1. Hf6O (space group P-31m), neutral N interstitial, 28-atom cell, Hf-rich: DFT (PBEsol) formation energy -3.8 eV
2. Ga4PtRh3Sr2 (space group P-4m2, #115): HSE06 hybrid DFT density of states within about 0.4 eV of the Fermi level 0.323 states/eV per atom
3. KRuO4 (space group I41/a), Cs substituting for K, 1 in 4: HSE06 hybrid DFT (remark: doubtful: it includes the strain energy of another functional's geometry) substitution energy 0.1 eV
4. HgGaTeI (space group P3m1): PET-OMat-S+D3(BJ) (machine-learned potential) lowest optical phonon at the zone centre (negative if imaginary) 23.55 cm⁻¹
5. BaF6Sn (space group Fm-3m, #225): HSE06 hybrid DFT calculated widest gap near the Fermi level 8.130 eV, calculated gap between filled and empty levels 8.130 eV
6. AlAu6Pd2, (100) thin film, thickness t ≈ 14 Å (ordered-cell indices), Cu substitution at the outermost Au sites: HSE06 hybrid DFT calculated band gap 0.0 eV
7. Cs2PdS2 (space group Immm, #71), (010) facet, slab thickness = 11.0 Å: DFT (PBEsol) ionization potential 3.7 eV
8. GeSc3Te2 (space group Fddd, #70), (001) facet, slab thickness = 12.0 Å: DFT (PBEsol) calculated band gap 0.0 eV
9. YWN3 (space group Pmc21), neutral N vacancy (site 1 of 3), 30-atom cell, from the pure elements: r2SCAN meta-GGA formation energy 2.8 eV
10. AgBa2Cu (space group R3m, #160), neutral Cu-site vacancy (VCu), vs. pure elements, 28 atoms/cell: HSE06 hybrid DFT (remark: doubtful: it includes the strain energy of another functional's geometry) formation energy 0.4 eV
11. Hf3Lu4O12 (space group P-1, #2), (110) facet, slab thickness = 7.8 Å: SevenNet-l3i5 (machine-learned potential) surface energy 1.2 J/m2
12. kesterite Cu2S4SnZn, Co incorporated on the Zn sublattice (CoZn), 1 in every 4 substituted: r2SCAN meta-GGA lattice constant a 5.404 Å, lattice constant c 10.80 Å, mean distance from the doped site to its 4 nearest neighbours 2.286 Å, change in volume per atom -0.578 %
13. F6LiOs (space group R-3, #148), Cl incorporated on the F sublattice (ClF), doped with 4.17% chlorine: r2SCAN meta-GGA net spin moment of the cell 12 μB, largest spin moment on one atom 1.674 μB
14. Ge3SrZn4 (space group P4/mmm, #123), neutral interstitial Zn (Zn(i)), vs. pure elements, 32 atoms/cell: HSE06 hybrid DFT (remark: doubtful: it includes the strain energy of another functional's geometry) formation energy 1.6 eV
15. CMn2Sc2Si2 (space group I4/mmm, #139), (100) facet, slab thickness = 5.7 Å: DFT (PBEsol) surface energy 2.0 J/m2
16. Hg2S3TeZn2 (space group P3m1, #156), (11-20) facet, slab thickness = 4.0 Å: DFT (PBEsol) surface energy 0.1 J/m2